Simulation summary

According to r²SCAN+rVV10, a two-dimensional structure of monoclinic ScBi$_2$SbTe$_6$ (space group No. 6) (layer count 1) (remark: doubtful: it includes the strain energy of another functional's geometry) has a formation energy of -0.5 eV/atom.

At the rVV10 level, monoclinic HfSn$_4$S$_9$Se (space group No. 8) shows a formation energy of -0.7 eV/atom.

At the SG4 level, tetragonal SrIrGe$_3$ (space group No. 107) (remark: doubtful: it includes the strain energy of another functional's geometry) shows a formation energy of -0.6 eV/atom.

At the r²SCAN+SOC level, Ta2Nb2Ru (space group I4/mmm) (remark: doubtful: it includes the strain energy of another functional's geometry) shows a formation energy of -0.3 eV/atom.

According to LDA, trigonal Li$_2$TiF$_6$ (space group No. 162) has a formation energy of -3.4 eV/atom.

According to vdW-DF-cx, trigonal LaMnSbO$_6$ (space group No. 149) (remark: doubtful: it includes the strain energy of another functional's geometry) has a formation energy of -2.2 eV/atom.

At the LDA level, monoclinic In$_6$Ga$_2$TeSe$_7$ (space group No. 8) (remark: doubtful: it includes the strain energy of another functional's geometry) shows a formation energy of -0.4 eV/atom.

At the rVV10 level, a sheet of VSb3Se8 (space group R-3m) (1 layer) shows a formation energy of -0.2 eV/atom.

At the HSE06 level, cubic Pb$_2$FeNbO$_6$ (space group No. 225) shows a formation energy of -1.9 eV/atom.

At the HSE06 level, monoclinic Zr$_5$NbB$_5$ (space group No. 12) shows a formation energy of -0.5 eV/atom.

According to MACE-MPA-0 (machine-learned potential), orthorhombic LaCe$_3$In$_2$Ge$_4$ (space group No. 38) has a formation energy of -0.7 eV/atom.

According to PET-MAD-S 1.6 (machine-learned potential), hexagonal Sc$_3$RuGa$_2$Al$_3$ (space group No. 189) has a formation energy of -0.7 eV/atom.